{"formula": "interstitial C near the interface of nitrided SiO2 on the polar faces of 4H-SiC", "case": "0.6 Å into the amorphous SiO2 from interface 2, the C face, (000-1), of 4H-SiC against nitrided SiO2, bonded to 1 C + 3 Si at charge +2, bonded to 1 C + 2 Si at charge -4", "xc": "r²SCAN", "remark": "one site in one model; shallow levels aren't counted; includes a wider rearrangement of the stack", "charge state stable throughout the bandgap of 4H-SiC [e]": 0.00}